{"formula": "HfTiVN4", "sg": "No. 36", "xc": "WC", "remark": "doubtful: it includes the strain energy of another functional's geometry", "heat of formation [eV/atom]": -1.73}
{"formula": "BaPdRhGe2", "sg": "No. 22", "case": "ordered, space group F222", "xc": "MACE-MPA-0 (machine-learned potential)", "G_Hill [GPa]": 24.50, "VRH Young's modulus [GPa]": 64.66, "maximum phonon frequency at Γ (simulation cell) [1/cm]": 217.7, "ν_H": 0.320, "polycrystalline longitudinal elastic wave velocity v_l [km/s]": 3.565, "aggregate shear-wave velocity V_S [km/s]": 1.836}
{"formula": "Sc5Ag4Cd", "sg": "No. 123", "xc": "hybrid DFT (HSE06)", "heat of formation [eV/atom]": -0.30}
{"formula": "NaAu3ZrTe4", "sg": "P-42m", "xc": "PET-MAD-S 1.6 (machine-learned potential)", "heat of formation [eV/atom]": -0.44}
{"formula": "InPS2Se2", "sg": "P1", "xc": "hybrid DFT (HSE06)", "remark": "without LO-TO splitting", "ω_max(Γ) [1/cm]": 544}
{"formula": "Cu2SiSe3", "sg": "Cmc21", "xc": "DFT (r2SCAN)", "a-axis length [Å]": 11.56, "b-axis length [Å]": 6.722, "unit-cell parameter c [Å]": 6.395, "ρ_calc [g/cm3]": 5.239, "average nearest-neighbour interatomic distance [Å]": 2.317, "observed": "Cu2SiSe3 (β, monoclinic, Cc): density = 5.237 g/cm³ (X-ray density)"}
{"formula": "IrCoRhAl4", "sg": "No. 38", "case": "-2% equibiaxial strain in (001)", "xc": "DFT (r2SCAN)", "distance from Al to its farthest first-shell neighbor [Å]": 3.021, "out-of-plane strain ε_⊥ for the (001) orientation [%]": 1.165}
{"formula": "RhAgIr6", "sg": "No. 123", "xc": "optB88-vdW", "theoretical E_g [eV]": 0.00}
{"formula": "Ti2Ge", "sg": "No. 140", "xc": "DFT (r2SCAN)", "D(E) averaged from about 0.2 eV below to about 0.2 eV above E_F [states/eV per atom]": 0.463, "G_Hill [GPa]": 99.33, "VRH Young's modulus [GPa]": 240.5, "C11 [GPa]": 246.6, "C12 [GPa]": 88.24, "C13 [GPa]": 75.65}
{"formula": "WNi3", "sg": "No. 223", "xc": "PET-OMat-S (machine-learned potential)", "heat of formation [eV/atom]": -0.02}
{"formula": "ZnCd2Sn3O6", "sg": "P4mm", "xc": "DFT (LDA)", "remark": "doubtful: it includes the strain energy of another functional's geometry", "heat of formation [eV/atom]": -1.07}
{"formula": "Pd6Au5In", "sg": "No. 10", "case": "keeping the Pd6Au5Ag lattice", "xc": "MACE-MPA-0 (machine-learned potential)", "G_Hill [GPa]": 41.53, "VRH Young's modulus [GPa]": 113.6, "ν_H": 0.367, "polycrystalline longitudinal elastic wave velocity v_l [km/s]": 3.715, "aggregate shear-wave velocity V_S [km/s]": 1.700, "θ_D from elastic constants [K]": 223.0}